First-principles data

With harmonic transition-state theory on RPBE//rev-vdW-DF2, we obtain for the reaction Cu(hfac)(cod)* + H* → Cu(cod)* + Hhfac* on Al-terminated θ-CuAl2(001) (Hhfac: hexafluoroacetylacetone (enol), cod: 1,5-cyclooctadiene, hfac: hexafluoroacetylacetonate) (remark: the barrier may be far too high, as the path may not begin at the reactant's lowest pose; only an estimate, as no saddle converged) a log10 of the backward rate constant in site⁻¹ s⁻¹ at 300 °C and unit coverages of 0.4.
Calculations on AlN (wurtzite), Hf content 18.8% of cation sites, compensating cation vacancies 6.25% of cation sites (stress-free, one quasi-random Al36Hf9N48 cell, lowest unconstrained path found for polarization reversal in 48 formula units) with HSE06 on r2SCAN+rVV10 geometries (remark: not checked against measurements) yield a ferroelectric switching barrier of 49.6 meV per formula unit.
Calculations on the perfect 60° dislocation in Ge [Fd-3m] (Burgers vector 1/2⟨110⟩, line along ⟨110⟩, glide plane (111), core structure: shuffle set, reconstructed, split or spread over 6 Å, dipole array with cores 18 Å apart) with r2SCAN (remark: the same calculation in HSE06 missed its lab check; the cell has little or no gap, so it may not be converged) yield a highest occupied level relative to the bulk VBM (bulk band gap 0.34 eV) of 0.04 eV and a lowest unoccupied level relative to the bulk VBM (bulk band gap 0.34 eV) of 0.07 eV.
With r2SCAN, we obtain for an In atom (neighbours O at 2.09, 2.10, 2.11, 2.17 and 2.21 Å; nearest metal Zn at 2.93 Å; 4.61 Å from the defect) at interstitial H (charge 0; as H on metal; nearest metals Zn at 1.7 Å, Zn at 1.8 Å, Zn at 2.9 Å, Zn at 3.2 Å and Zn at 3.2 Å) in amorphous In-Zn oxide (In:Zn = 1:5) (remark: a learned potential made the glass; this form is never the stable one in HSE06) an atomic s spin population ρs in the PAW sphere of -0.002 electrons, an on-site p spin magnetisation within the PAW radius of 0.000 electrons and a local d spin magnetization in the PAW sphere of 0.002 electrons.
With ωB97M-V//ωB97X-D3(BJ), we obtain for the gas-phase dissociation MoCl2(OEt)⁻ → MoCl2⁻ + OEt (remark: not checked against measurements; a structure keeps a stray imaginary mode) a reaction energy for dissociation at 0 K of 3.17 eV.
Calculations on a Ga atom (bonded to 5 O; 3.24 Å from the defect) at interstitial H (charge -1; as H on metal; nearest metals Ga at 1.6 Å, Zn at 2.4 Å, Ga at 3.0 Å, Ga at 3.2 Å and Zn at 3.3 Å) in amorphous Ga-Zn oxide (Ga:Zn = 1:1) with LAK on r2SCAN geometries (remark: such values missed their lab check; a learned potential made the glass; usually not the lowest form at this charge) yield a C_Q (e²qQ/h) of ⁷¹Ga of 23.9 MHz.
Calculations on BuSH adsorbed on amorphous SiO2 with 4.1 Si-CH3 per nm² (coverage 0.69 per nm², intact) with r2SCAN+rVV10 (remark: one small patch, and a learned potential made the glass) yield an adsorbate charge state from Bader charge analysis (net charge, electron gain negative) of 0.03 e and a VL shift upon adsorption of 0.12 eV.
Calculations on the reaction O-H* + HfCp(OMe)3 → O-Hf(OMe)3* + CpH (HfCp(OMe)3 = (cyclopentadienyl)trimethoxohafnium) on amorphous HfO2 with 6.7 OH per 100 Å² of surface (1.19 nm² cell) with r2SCAN+rVV10 (remark: one patch of a glass that a learned potential made) yield a length of the new Hf-O bond in the product of 1.96 Å.
Calculations on interstitial H at the (10 -6 -4 1)/(8 -6 -2 -9) asymmetric grain boundary (70°) of hcp Ru (site ranked 2 of 112 from the most stable by a learned potential, 0.99 solute atoms per nm²) with LAK + Landauer transport (remark: the same calculation in r2SCAN missed its lab check on pure metals' clean boundaries) yield a solute-induced increase in specific grain boundary resistance of 0 fΩ m², a resistance-area product of 0.765 fΩ m², a mean electron reflectivity seen from the (10 -6 -4 1) grain of 51.8 %, a mean electron reflectivity seen from the (8 -6 -2 -9) grain of 57.6 % and an area-normalized Landauer conductance of 0.7151 ×10¹⁵ S/m².
Calculations on one triplet O2 molecule in organosilicate glass (SiCOH) with two methyl groups to three Si (modelled as Si27C18O45H54) (at one cell's bottleneck, centred 1.9 Å from the nearest atom of the undisturbed glass, closest contact O to H 2.31 Å) with rev-vdW-DF2 on r2SCAN+rVV10 geometries (remark: not checked against measurements; the glass is a bond-switching model; the search can miss sites where the gas takes an electron or reacts; the gas only turns or shifts at the saddle; the top is approximate, as no saddle converged) yield a permeation barrier (highest point on the lowest-barrier path through the glass, relative to the free gas) of 0.17 eV and a migration energy Em (deepest site to the peak of the lowest-barrier path across the glass) of 0.40 eV.
Calculations on an In atom (bonded to 5 O; to 6 O without the defect; 2.55 Å from the defect) at an O vacancy holding one H (charge +1; as H on metal; the missing O was bonded to 1 In, 1 Ga and 2 Zn; nearest metals Ga at 1.8 Å, Zn at 2.0 Å, Zn at 2.4 Å, In at 2.6 Å and Zn at 3.5 Å) in amorphous In-Ga-Zn oxide (In:Ga:Zn = 2:1:3) with LAK on r2SCAN geometries (remark: such values missed their lab check, which had only other elements; a learned potential made the glass) yield a ¹¹⁵In quadrupolar coupling constant C_Q of 243 MHz.
Calculations on a random distribution of palladium vacancies in AlPd [P213] (6.2 per 100 lattice sites, or 12% of the Pd sites) with PBEsol yield a r.m.s. atomic displacement √⟨u²⟩ relative to the lattice sites of 0.05 Å and a largest principal strain against the perfect crystal at equal volume (in any cell, uncertain by up to 2 points) of 0.2 %.
With LAK, we obtain for a stack of amorphous HfO2 between TiN(001) electrodes (remark: one small model of the interface) a number of electrons gained by the electrode per unit interface area from Bader analysis of -0.59 per nm².
Calculations on HF + Si(OH)(SiH3)3 → SiF(SiH3)3 + H2O (in water) (undissociated molecules at 1 mol/L in pure water, no explicit solvent) with DLPNO-CCSD(T)/CBS//B3LYP-D4 plus ωB97M-V/SMD solvation (remark: checked against only a few measurements; the continuum hydrates HF too weakly) yield a Gibbs free energy of reaction at 25 °C of -30.8 kJ/mol.
With RPBE on rescaled PBEsol geometries, we obtain for the step (edge ∥ [010]) on the (100) surface (Al termination) of ruthenium monoaluminide [Pm-3m] (unreconstructed, one layer high, from the vicinal (501) surface with terraces 14.9 Å wide, second lowest-energy edge termination in PBEsol at midway chemical potentials, whose least coordinated atom is Al with 8 neighbours, with 0.5 fewer Al atoms per period than the crystal and its terraces would have) (remark: the same calculation in r2SCAN+rVV10 missed its lab check) an E_step per period (μ halfway between the pure-element limits) of 944 meV, a step energy per unit length at chemical potentials midway between the pure-element limits of 312.4 meV/Å, an E_step per period (Ru-rich, μ_Ru = μ of pure Ru) of 629 meV and an E_step per period (Al-rich, μ_Al = μ of pure Al) of 1258 meV.
Calculations on gaseous Ir(acac)(CO)2 (name: (acetylacetonato)dicarbonyliridium) with ωB97M-V//ωB97X-D3(BJ) yield an energy of the optimised cation relative to the vertically ionised molecule of -0.25 eV and a ΔE_relax (anion, neutral geometry → anion geometry) of -0.21 eV.
Calculations on an H that isn't a hydroxyl's at interstitial H (charge 0; with a neutral H atom or a hole on O) in In-Zn-O in the amorphous phase (In:Zn at. ratio 1:2) with LAK on r2SCAN geometries (remark: a learned potential made the glass; such forms are almost never the stable ones; some sites aren't minima in HSE06; most sites ionize in HSE06) yield a ¹H hyperfine Fermi contact term (12-site average) of 652 MHz, a lowest ¹H Fermi contact hyperfine coupling among 12 sites of 295 MHz, an A_iso(¹H) (maximum of 12 sites) of 1186 MHz, a 1σ spread in A_iso(¹H) across 12 sites of 214 MHz, an isotropic ¹H hyperfine coupling (mean over the 4 sites where it's bonded to 1 In and 1 Zn) of 656 MHz and an isotropic ¹H hyperfine coupling (mean over the 4 sites where it's bonded to 2 Zn) of 485 MHz.
With B2GP-PLYP-D3(BJ)//ωB97X-D3(BJ), we obtain for the CFBr2 + Cl⁺ + 2e⁻ channel in the electron ionization of gas-phase CFClBr2 (remark: this method's mean absolute error is over its lab check's limit) a thermodynamic energy threshold E_thr at 0 K of 15.98 eV.
Calculations on near-interfacial V_O in an amorphous Al2O3/InGa3Zn2O8 bilayer, both layers amorphous (2.0 Å into the amorphous Al2O3 from interface 1, total charge +1, reaction: H in the O vacancy → the vacancy + H on a nearby anion) with HSE06 (remark: one path at one site in one model; not checked against measurements) yield an Ea (forward) of 2.40 eV.
With RPA@PBEsol//r2SCAN+rVV10, we obtain for HF adsorbed on bare Si(100), with buckled dimers (p(2×2)) (coverage 0.85 per nm², intact) (remark: not checked against measurements; at best metastable, as a reacted form is lower in r2SCAN+rVV10) an adsorption energy (negative if bound) of -0.12 eV.
Calculations on the vaporization of 1/2 Nb2Cl10(s) as NbCl5(g) (molecular crystal, space group C2/m, 3 formula units per primitive cell) with r2SCAN-D4//rev-vdW-DF2 (remark: the same calculation in rev-vdW-DF2 missed its lab check on differences between like compounds) yield a static sublimation energy without vibrational contributions of 71.4 kJ/mol and a ΔH_subl at T = 298 K of 66.6 kJ/mol.
Calculations on the gas-phase fragmentation [V(OH)]⁻ → [OH]⁻ + V with ωB97M-V//ωB97X-D3(BJ) (remark: not checked against measurements; a ground state's spin is unsure) yield a reaction energy for dissociation at 0 K of 3.35 eV.
Calculations on an ordered monolayer of the thiol C11H24OS (R-SH → RS* + ½ H2, R = 11-hydroxyundecyl) on clean W(110) (3.54 molecules per nm², 1 per cell) with BEEF-vdW on rev-vdW-DF2 geometries (remark: this kind of calculation missed its lab check; such changes were mostly too negative) yield a coating-induced work function change of -2.50 eV.
Calculations on an O atom (bonded to 1 In, 1 Ga and 2 Zn at 1.86 to 2.19 Å) in InGaZnO4 in the amorphous phase (defect-free, quenched sample 2) with LAK on r2SCAN geometries (remark: such values missed their lab check; a learned potential made the glass) yield a nuclear quadrupole coupling constant C_Q of ¹⁷O of 4.56 MHz.